First-principles data

Sr2Pt4Sn3Bi (space group P-4m2) by r2SCAN meta-GGA -> σ<sub>abs</sub>/V for a small spherical nanoparticle in water at λ = 400–700 nm 29 μm²/μm³, σ<sub>abs</sub>/V for a small spherical nanoparticle in water at λ = 700–1350 nm 5.0 μm²/μm³
orthorhombic VAlB<sub>4</sub> (vanadium aluminum boride) (space group Immm) by r2SCAN meta-GGA -> σ<sub>abs</sub>/V for a small spherical nanoparticle in water at λ = 400–700 nm 14 μm²/μm³, σ<sub>abs</sub>/V for a small spherical nanoparticle in water at λ = 700–1350 nm 5.7 μm²/μm³
orthorhombic Mg-Zr-Rh compound MgZrRh (space group Pnma) by r2SCAN meta-GGA -> σ<sub>abs</sub>/V for a small spherical nanoparticle in water at λ = 400–700 nm 15 μm²/μm³, σ<sub>abs</sub>/V for a small spherical nanoparticle in water at λ = 700–1350 nm 5.2 μm²/μm³
Na2TeCl5 (space group Cmcm) by r2SCAN+rVV10 -> σ<sub>abs</sub>/V for a small spherical nanoparticle in water at λ = 400–700 nm 19 μm²/μm³, σ<sub>abs</sub>/V for a small spherical nanoparticle in water at λ = 700–1350 nm 5.8 μm²/μm³